Calculated properties

compound; space group; case; functional; mean distance to the nearest neighbour [Å]; distance between the film's outermost nuclei [Å]; shortest distance between two atoms [Å]
Ti2PdZn intermetallic; P4/mmm, No. 123; (110) facet, 6.8-Å-thick slab; PBEsol; 2.638; 4.998; 2.610
TiSi (titanium silicide); Cmmm, No. 65; (010) facet, 10.3-Å-thick slab; PBEsol; 2.617; 8.397; 2.616